Computed values

According to DFT (r2SCAN), a Ga atom (bonded to 4 O and 1 H; to 4 O without the defect; 1.66 Å from the defect) at an O vacancy holding one H (charge -1; as H on metal; the missing O was bonded to 3 Ga; nearest metals Ga at 1.7 Å, Ga at 1.8 Å, Ga at 2.5 Å, Ga at 3.0 Å and Ga at 3.7 Å) in amorphous Ga2O3 (remark: such values missed their lab check; a learned potential made the glass; metals trap two of the electrons, and in HSE06 such forms are almost never as stable as charge +1) has a quadrupole coupling C_Q of ⁷¹Ga of 21.9 MHz and a field-gradient asymmetry η of 0.63.

At the DFT (r2SCAN) level, the Σ29 (520)[001] symmetric tilt grain boundary in bcc Mo shows a shortest Mo-Mo distance of 2.49 Å.

At the ωB97M-V//r2SCAN+rVV10 level, Mo(CO)6 adsorbed on a full inhibitor layer of benzotriazole (bound by benzotriazole + OH* → C6H4N3* + H2O; 2.1 per nm²), less one molecule per cell, on amorphous SiO2 with 4.1 OH per nm² (1.45 nm² cell) (remark: not checked against measurements; one patch of a glass that a learned potential made; the reference layer relaxed to a lower form; the slab has a lower form) shows a molecular adsorption energy (negative if bound) of -0.63 eV.

According to LAK on r2SCAN geometries, an In atom (neighbours O at 2.02, 2.12, 2.12, 2.20 and 2.43 Å; nearest metal In at 3.02 Å; 5.57 Å from the defect) at an O vacancy holding one H (charge 0; as H on metal; the missing O was bonded to 1 In, 1 Ga and 1 Zn; nearest metals Zn at 1.4 Å, Ga at 2.0 Å, In at 3.0 Å, In at 3.2 Å and Ga at 3.3 Å) in a-InGaZnO4 (cooling rate 270 K/ps) (remark: not checked against measurements; a learned potential made the glass; it may ionize in a larger cell; the isotropic part lacks core polarization; this form is never the stable one in HSE06) has an isotropic ¹¹⁵In hyperfine coupling of 55.7 MHz, a principal ¹¹⁵In hyperfine value (smallest in size) of 54.7 MHz, a principal ¹¹⁵In hyperfine value (middle in size) of 54.8 MHz and a principal ¹¹⁵In hyperfine value (largest in size) of 57.6 MHz.

According to PBE0-D3(BJ)//ωB97X-D3(BJ), gaseous Ir(thd) (name: (2,2,6,6-tetramethyl-3,5-heptanedionato)iridium) (remark: not checked against measurements) has a vertical ionization energy of 6.61 eV, an adiabatic ionization energy of 6.59 eV and a vertical electron affinity of 0.43 eV.

According to optB88-vdW//rev-vdW-DF2, CHCHCHCO adsorbed on the Ru (0001) facet (remark: the same calculation in rev-vdW-DF2 missed its lab check) has a formation energy (against CH4(g), H2O(g) and H2(g)) of 3.47 eV.

According to rev-vdW-DF2 on r2SCAN+rVV10 geometries, one Zn atom on free-standing graphene with a 21.8° tilt boundary of pentagons and heptagons (remark: the same calculation in r2SCAN+rVV10 missed its lab check) has a binding energy (at its deepest site, against the free atom, positive if bound) of 0.13 eV, an energy relative to the free atom (at the transition state for passing through) of 7.04 eV, an energy relative to an adatom on the pristine sheet (at its deepest site) of 0.00 eV and an energy relative to an adatom on the pristine sheet (at the transition state for passing through) of 7.16 eV.

According to rev-vdW-DF2//r2SCAN+rVV10, the etch reaction AlF3(s) + 3 HBr(g) → AlBr3(g) + 3 HF(g) of bulk AlF3 (space group R-3c) (remark: only r2SCAN+rVV10 has a lab check's verdict) has an overall reaction energy per atom removed of 3.56 eV.

At the rev-vdW-DF2//PBE0-D3(BJ) level, the gas-phase reaction Al(EtCp)(CH3)2 → Al(EtCp) + C2H6 (remark: not checked against measurements) shows a reaction enthalpy at 298 K of 38.9 kJ/mol.

According to DFT (r2SCAN), an In atom (bonded to 6 O; 2.70 Å from the defect) at interstitial H (charge -1; as H on metal; nearest metals Ga at 1.6 Å, Zn at 2.0 Å, In at 2.7 Å, Zn at 3.0 Å and Zn at 3.3 Å) in amorphous phase of In-Ga-Zn-O with 4:2:3 cation stoichiometry (remark: such values missed their lab check, which had only other elements; a learned potential made the glass; usually not the lowest form at this charge) has a quadrupole coupling C_Q of ¹¹⁵In of 227 MHz and a field-gradient asymmetry η of 0.78.

At the PBEsol (partly with r2SCAN force constants) + T-matrix and Boltzmann transport level, Fe on Si's site in beta-Si3N4 (space group P63/m) (charge -2, 4 unpaired electrons, no free-carrier scattering, 1e20 defects/cm³, averaged over directions) (remark: the same calculation in r2SCAN missed its lab check on dopants that give free carriers; the defect's scattering is probably a little low; leaves out scattering by the defect's spin or reorientation; may not be converged in the phonon mesh; this method makes the pure crystal's conductivity far too high; a defect's relative effect may be much too large; sensitive to a small gap between the defect's levels) shows a reduction of the lattice thermal conductivity at 300 K of 64 %.

At the optB88-vdW//r2SCAN+rVV10 level, the reaction [C6H17NSi2]H* + Hf(NMe2)4 → [C6H17NSi2]Hf(NMe2)3* + HNMe2 (Hf(NMe2)4 = tetrakis(dimethylamido)hafnium) at a full inhibitor layer of hexamethyldisilazane (bound by SiMe3(NHSiMe3) → Si2C6H18N* + ½ H2; 2.0 per nm²) on W (110), bare (1.48 nm² supercell) (remark: not checked against measurements) shows a transition-state energy (relative to the separated reactants) of -0.03 eV, an activation barrier (from the adsorbed state) of 0.76 eV, a reaction energy (from the separated reactants to the adsorbed products) of -0.91 eV and a reaction energy (from the separated reactants to the separated products) of -0.72 eV.